r2SCAN+rVV10 predicts that one HF molecule on free-standing monolayer h-BN with a triangular 16-atom hole (ten B and six N) whose 12 rim atoms are replaced by O (the relaxed defect's two sides differ, and one is called the upper, at the transition state for passing through) has a height of its centre of mass above the sheet's mid-plane of 0.01 Å, an in-plane distance from the molecule's centre of mass to the defect centre of 1.59 Å, an acute angle between the line from the molecule's F to its H and the sheet's normal of 90 degrees, a net Bader charge on the molecule of -0.04 e, a closest H(molecule)···O(sheet) contact of 1.72 Å and a F–H bond length of the molecule of 0.944 Å.